Simulation summary

1. Rb2PtC2 (P-3m1): r2SCAN shifted to the HSE06 gap threshold energy for direct absorption of 10 per micrometer 1.84 eV, ideal solar conversion efficiency of a 0.5 micron thick PV cell without phonon-assisted absorption 27.3 %
2. RhSF (P21/c): r²SCAN electric field gradient (EFG) Vzz at fluorine nuclei -11.8 ×10²¹ V/m², EFG asymmetry parameter η at the F site 0.10
3. TiRh5Ga4 (#123): r²SCAN Ti-3d N(EF) per eV per Ti atom 1.22, Rh-4d N(EF) per eV per Rh atom 0.35, Ga-4s N(EF) per eV per Ga atom 0.044, Ga-4p N(EF) per eV per Ga atom 0.10
4. SrCu2Bi2 (#11): r2SCAN+rVV10 mean Bader atomic volume of strontium 20.4 Å3, mean Bader atomic volume of copper 17.8 Å3, mean Bader atomic volume of bismuth 32.1 Å3
5. MnFe3 (#194): r²SCAN electron occupation of the 3d subshell per manganese atom 5.5, DOS-weighted average of E − EF over occupied Mn 3d states -3.51 eV, electron occupation of the 3d subshell per iron atom 6.8, DOS-weighted average of E − EF over occupied Fe 3d states -2.43 eV
6. GeSiTe3 (#162): r2SCAN+rVV10 interband contribution to ε2 at 3 eV 19, interband contribution to ε2 at 5 eV 11
7. Ag5Au2Sn (#55): r²SCAN DOS at EF 0.28 per eV per atom
8. NdGdOs2P2O2 (P4mm): r²SCAN total DOS at the Fermi energy calculated with SOC 0.20 per eV per atom
9. YAgGe2 (#123): r²SCAN interband contribution to ε2 at 3 eV 11, interband contribution to ε2 at 5 eV 6.2
10. GaAl2B28 (#1): r²SCAN DOS at EF 0.031 per eV per atom
11. TiCoNiGa (#216): r²SCAN lightness (L*) 77, a* (CIELAB colour) 4, b* coordinate in CIELAB colour space 8, chroma in the CIE L*a*b* colour space 9
12. Ca8CuAg2 (#8): r²SCAN DOS at EF 0.83 per eV per atom
13. Am2AlH7 (#15): r²SCAN mean Bader atomic volume of americium 21.5 Å3, mean Bader atomic volume of aluminum 4.4 Å3, mean Bader atomic volume of hydrogen 8.5 Å3
14. Y4GeSiC (#63): r²SCAN enthalpy of formation -0.7 eV per atom
15. Ca8Cr3N8 (#12): r²SCAN mean Bader atomic volume of calcium 13.3 Å3, mean Bader atomic volume of chromium 19.4 Å3, mean Bader atomic volume of nitrogen 17.7 Å3
16. UPu2F8 (#12): r2SCAN+U U spin moment magnitude (with SOC) 2.38 μ_B, Pu spin moment magnitude (with SOC) 4.60 μ_B